Computed values

## SrZnF₄(101) slab [I4₁/a, #88], top layer SrF, then F, from the bulk band edges
DFT-r2SCAN results
CBM depth below vacuum: 1.21 eV

## Ba₃In₂(PO₄)₄(100) slab [P2₁/c, #14], top layer O (out of PO), then O, P (out of PO) and O, from the bulk band edges
DFT-HSE06 results
CBM depth below vacuum: 3.95 eV